Calculated properties

TaNb₆C₃N₄ (Cm, #8), N-site Cl (ClN) (site 4 of 4), 1 in 12 | PBEsol | mean density of states in a window of roughly ±0.4 eV centred on EF 0.425 states/eV per atom
PbCdOCl₂ (P2₁/c, #14), (010) face, 6.0 Å film | BEEF-vdW (remark: doubtful: it includes the strain energy of another functional's geometry) | surface energy γ 0.18 J/m2
BaH₂At (Cm, #8), neutral At vacancy (VAt) (7-fold site), 32-atom cell | r2SCAN | total spin magnetic moment of the cell 1 μ_B | largest atomic spin magnetic moment 0.024 μ_B
Sc2Zr3TiNb2C8 (C2/m) | HSE06 | formation energy from the elements -0.83 eV/atom
ZrPtSSe₃ (Cm, #8), atomically thin sheet, 1 layer | r2SCAN+rVV10 (remark: doubtful) | electron affinity 4.83 eV
CoPtF₆ (P3̄1c, #163) | B3LYP | theoretical largest energy gap near the Fermi level 3.316 eV | theoretical occupied-unoccupied gap 3.316 eV | largest atomic spin magnetic moment 2.698 μ_B
dhcp iron monohydride, (112̄0) face, 5.2 Å film | HSE06 | E_vac − EF 3.50 eV
TaW₆ (R3̄, #148), (101̄0) face, 6.8 Å film | r2SCAN | mean nearest-neighbour distance 2.647 angstrom | extent of the slab's atomic coordinates along the surface normal 5.882 angstrom | minimum interatomic distance 2.541 angstrom
HgZn3Se2Te2 (P3m1), Sb substituting for Se (next to 4 Zn), 1 in 8 | MACE-MPA-0 (machine-learned potential) | substitutional energy 1.63 eV
PuBr3-type neodymium(III) bromide, atomically thin sheet, 1 layer | HSE06+D3(BJ) (remark: doubtful) | CBM effective mass 5.84 mₑ
Ti₂CoIn (C2/m, #12), (100) face, 12.3 Å film | HSE06 | E_vac − EF 2.96 eV
Sr₄Sn₂Bi₅ (P2/m, #10), (100) face, 16.0 Å film | LDA (remark: doubtful) | mean density of states in a window of roughly ±0.2 eV centred on EF 0.620 states/eV per atom
TiF₂ (titanium difluoride) (Fm3̄m, #225) | PBEsol | net magnetic moment μ 0.67 μB per atom
AgCuAsO₄ (I4̄, #82), neutral Ag-on-Cu antisite (AgCu), 28-atom cell, from the pure elements | MACE-MPA-0 (machine-learned potential) | energy of formation 0.95 eV
ZrSn₂Se₆ (R3̄, #148), atomically thin sheet, 1 layer | rVV10 | ionization energy 6.20 eV
In₆P₂As₃Sb (P1, #1), P-site S (SP) (site 1 of 2), 1 in 4 | BEEF-vdW | theoretical occupied-unoccupied gap 0.000 eV
Sc₄AuSeS₂ (P2/m, #10), neutral N interstitial defect (Nᵢ), 32-atom cell | HSE06 | mean density of states in a window of roughly ±0.4 eV centred on EF 0.408 states/eV per atom
KGdTe₂ (R3̄m, #166), (112̄0) face, 8.9 Å film | PBEsol | net magnetic moment μ 1.75 μB per atom
Cu₅Al₄ (I4/mmm, #139), (110) face, 16.7 Å film | r2SCAN | mean nearest-neighbour distance 2.534 angstrom | extent of the slab's atomic coordinates along the surface normal 14.77 angstrom | minimum interatomic distance 2.505 angstrom
1T-cobalt diselenide, atomically thin sheet, 3 layers | rVV10 | mean density of states in a window of roughly ±0.2 eV centred on EF 0.817 states/eV per atom
D022 MoNi₃ (I4/mmm, #139) | MACE-MPA-0 (machine-learned potential) | lowest optical-branch frequency at the BZ center (negative for an imaginary mode) 164.3 cm⁻¹
IrWO₅ (Amm2, #38), neutral O vacancy (VO) (next to 1 Ir and 1 W), 28-atom cell | r2SCAN | mean density of states in a window of roughly ±0.4 eV centred on EF 0.289 states/eV per atom
Au₃Sb (Pmmn, #59) | HSE06 | theoretical VBM–CBM gap 0.00 eV
CoPtNi₃ (R3m, #160) | HSE06 (remark: doubtful: it includes the strain energy of another functional's geometry) | formation energy from the elements -0.13 eV/atom
CeAl2Ge2 (P-3m1), (10-11) surface, 9.7 Å film | r2SCAN (remark: doubtful) | E_vac − EF 3.64 eV
Cu4As (I4/m), (100) surface, 8.7 Å film | PBEsol | surface energy γ 1.26 J/m2
NaGaO₂ (sodium gallate) (I4̄2d, #122), (110) face, 3.7 Å film | PBEsol | ionization energy 5.49 eV
Sc2V2O7 (C2/m), (010) surface, 8.9 Å film | r2SCAN | surface energy γ 1.41 J/m2
Fe2Pd6Cu (Fmmm) | PBEsol | mean density of states in a window of roughly ±0.2 eV centred on EF 0.833 states/eV per atom | spin polarization near EF -63.23 % | G_Hill 61.94 GPa | VRH-averaged elastic modulus E 167.4 GPa | largest atomic spin magnetic moment 3.214 μ_B | VRH Poisson's ratio 0.352
CaCuO2 (Cmcm), neutral Cu vacancy, 32-atom cell, from the pure elements | PBEsol (remark: doubtful) | energy of formation 0.92 eV
Ti₈Ta (I4/mmm, #139), (110) face, 12.2 Å film | optPBE-vdW (remark: doubtful: it includes the strain energy of another functional's geometry) | surface energy γ 1.70 J/m2
AgInSn₃ (C2/m, #12), (001) face, 5.8 Å film | PBEsol | E_vac − EF 4.21 eV